Computed values

Sn2ZnO3 (space group Pmmn, orthorhombic), sheet, number of layers: 1; LDA; E_vac − E_CBM 2.74 eV
AuZnGe (space group F-43m, cubic), Hg at the Au position, sublattice concentration 1/8; HSE06 (remark: doubtful); energy of substitution 0.81 eV
La2Y3ScTe6 (space group C2/m, monoclinic); HSE06; electronic density of states near the Fermi level (within about 0.4 eV) 0.538 states/eV per atom
ZrSiO4 (space group I41/amd), C substituting for O, 1 in 24; r2SCAN+rVV10; total magnetic moment per cell 2 Bohr magnetons; maximum local spin moment 0.913 Bohr magnetons
Nb5MoSn2 (space group P-4m2, tetragonal); BEEF-vdW; electronic density of states near the Fermi level (within about 0.4 eV) 1.073 states/eV per atom
BaSrCrO4(0 1 0) surface (space group P21/m, monoclinic), 8.7 Å thick film; r2SCAN; maximum local spin moment 1.570 Bohr magnetons
BaRh2Sb(11-20) surface (space group R-3m, rhombohedral), 6.7 Å thick film; r2SCAN; mean distance to the closest neighbouring atom 2.741 Å; distance between the top and bottom atomic planes of the slab 4.657 Å; closest atom–atom distance 2.550 Å
BeZnTe2 (space group Pmn21); vdW-DF2; theoretical VBM–CBM gap 1.52 eV
PoHgSe2 (space group C2/m, monoclinic); r2SCAN+D3(BJ); theoretical VBM–CBM gap 0.49 eV
Zr3Pd2Zn (space group P4mm, tetragonal); LDA; electronic density of states near the Fermi level (within about 0.4 eV) 0.814 states/eV per atom
Nb2AsP (space group C2, monoclinic), Ti at the Nb position (site 3 of 5), sublattice concentration 1/16; r2SCAN+D3(BJ)-ATM (remark: doubtful); energy of substitution 0.04 eV
tolovkite (IrSbS) (space group P213, cubic), (0 0 1) facet, 12.1 Å thick film; TASK; E_vac − E_CBM 4.12 eV
C15 ScAl2 (space group Fd-3m), Cd substituting for Al, 1 in 16; LAK (remark: doubtful: it includes the strain energy of another functional's geometry); energy of substitution 1.10 eV
UBN(1 0 0) surface (space group Cmcm, orthorhombic), 5.3 Å thick film; PBEsol; vacuum work function 3.41 eV
Sc5S2 (space group C2/c, monoclinic); SevenNet-0 (machine-learned potential); ΔH_f -1.12 eV atom⁻¹
K2HgSeTe (space group P21/m), Sb substituting for Se, 1 in 6; PBEsol; total magnetic moment per cell 1 Bohr magnetons; maximum local spin moment 0.327 Bohr magnetons